compound  space group  system  theory  remark  result
Ga5RhU  P4/mmm, No. 123  uniaxial [100] strain of +2.4%, laterally clamped  optB86b-vdW  -  density of states within about 0.2 eV of the Fermi energy 0.659 states/eV per atom
AuCrZr2  P4/mmm, No. 123  -  MACE-MPA-0 (machine-learned potential)  -  modulus of rigidity (Hill average) 30.18 GPa; Young's modulus (Voigt–Reuss–Hill average) 82.57 GPa; C11 160.3 GPa; C12 61.95 GPa; C13 93.86 GPa; C33 118.3 GPa
PdSrAs  P-6m2, No. 187  in the unit cell of BaPdAs  DFT (r2SCAN)  -  Debye temperature (elastic) 227.8 K
TiZnNa2Te4  I-4, No. 82  -  vdW-DF-C09  -  calculated bandgap energy 0.87 eV
SnRh  Pm-3m, No. 221  -  WC  doubtful: it includes the strain energy of another functional's geometry  energy relative to the P213 phase 144.5 meV per atom
Sc2Pr2PbO7  I4/mmm, No. 139  pressurized to 2 GPa  DFT (PBEsol)  -  volume per atom 13.6 Å3/atom
NiHf3O  Cmcm, No. 63  -  DFT (PBEsol)  -  volume per atom 15.1 Å3/atom
Ni2Co4WMo  Cmmm, No. 65  (010) plane strained biaxially by +2.4%  MACE-MPA-0 (machine-learned potential)  -  strain energy Es 15.68 meV per atom; average in-plane stress (tensile positive) 7.902 GPa
PtPdV6Si4  Pm  -3% uniaxial strain along [010], other dimensions held  hybrid DFT (HSE06)  -  calculated bandgap energy 0.00 eV
ordered PtSe1.8Te0.2  Cm, No. 8  -  r²SCAN+D3(BJ)  -  cell length a 12.27 Å; cell parameter along the b axis 3.767 Å; lattice constant c 14.04 Å; mass density 9.439 g/cm³; mean nearest-neighbour (NN) spacing 2.523 Å; β (conventional cell) 100.4 deg
La2TaNbO8  P2  -  DFT (PBEsol)  -  formation enthalpy -3.30 eV/atom
SrPdSn2  Pnma  -  DFT (r2SCAN)  -  formation enthalpy -0.65 eV/atom
KAuF4 (potassium tetrafluoroaurate(III))  P4/mmm, No. 123  -  SG4  -  formation enthalpy -1.51 eV/atom
BiCa4Se2Cl  I4/mmm, No. 139  -  DFT (PBEsol)  -  volume per atom 27.2 Å3/atom
NiRuTiHf  P4mm, No. 99  -  hybrid DFT (HSE06)  doubtful: it includes the strain energy of another functional's geometry  formation enthalpy -0.63 eV/atom
ordered Sn0.4Si0.2Ge0.4  Cm, No. 8  -  DFT (PBEsol)  -  volume per atom 26.5 Å3/atom
PtSnNbTe6  R3, No. 146  -  hybrid DFT (HSE06)  -  calculated bandgap energy 0.00 eV
AuPt  Cmmm, No. 65  -  DFT (PBEsol)  -  formation enthalpy 0.05 eV/atom
Ir2Cr2C  R-3m, No. 166  -  MACE-MPA-0 (machine-learned potential)  -  volume per atom 11.6 Å3/atom
MgPd4Zn2Ga  P4/mmm  -  DFT (r2SCAN)  -  cell length a 4.104 Å; lattice constant c 6.869 Å; mass density 9.337 g/cm³; mean nearest-neighbour (NN) spacing 2.655 Å
Al6Eu2CaGe6  P-31m, No. 162  -  DFT (PBEsol)  -  cell length a 7.269 Å; lattice constant c 6.980 Å; mass density 4.896 g/cm³; mean nearest-neighbour (NN) spacing 2.634 Å; shortest Al–X distance (X in the first shell) 2.538 Å; largest Al–ligand distance in the first coordination shell 2.611 Å
Tl2AsBi  I-42d, No. 122  (110) plane strained biaxially by -1.2%  DFT (PBEsol)  -  density of states within about 0.2 eV of the Fermi energy 0.169 states/eV per atom; strain energy Es 1.819 meV per atom; average in-plane stress (tensile positive) -0.703 GPa
InHf3P  Cmcm, No. 63  +0.8% uniaxial deformation along [010]  DFT (r2SCAN)  -  cell length a 3.574 Å; cell parameter along the b axis 11.95 Å; lattice constant c 9.726 Å; mass density 10.89 g/cm³; mean nearest-neighbour (NN) spacing 2.592 Å; shortest Hf–X distance (X in the first shell) 2.477 Å
HfPt7  Fm-3m  -  WC  -  density of states within about 0.2 eV of the Fermi energy 1.031 states/eV per atom